Task: estimate the PBEsol ΔSCF on r²SCAN+rVV10 geometries result for a surface Ir atom (bonded to 9 Ir, and to Br of the adsorbate; 0.1 Å above the adsorbate-free surface's top heavy atom; one of 3 alike) beside intact adsorbed SiBr4 on bare Ir(111) (coverage 0.98 per nm²) (remark: its lab check passed, but had no case like this; at best metastable, as a reacted form is lower).
Answer: Ir 4f7/2 BE (vs. EF, one-point calibration to experiment) 60.62 eV and binding energy offset of the iridium 4f7/2 photoemission peak from the substrate's own peak -0.19 eV